Calculated properties

crystal, space group, theory, result
PbFCl-type HoSF, -, PBE, bulk modulus B0 109 GPa
Rb2PdS2, "Immm, no. 71", r2SCAN+rVV10, formation energy from the elements -1.07 eV atom⁻¹
KMnCrTe2, "Cccm, no. 66", r2SCAN, average volume per atom 29.0 Å^3/atom
zinc-blende cobaltous oxide, "F-43m, no. 216", r2SCAN, theoretical Eg^dir 0.71 eV
NaFeF3 (sodium iron trifluoride), "Pnma, no. 62", r2SCAN+U, formation energy from the elements -2.72 eV atom⁻¹
Li5NS, P63/mmc, r2SCAN+rVV10, formation energy from the elements -0.82 eV atom⁻¹
Fe3(PO4)2, P21/c, r2SCAN+U, theoretical energy band gap 2.85 eV
SrCuSi3, "I4mm, no. 107", r2SCAN, net magnetic moment μ 0.00 Bohr magnetons per atom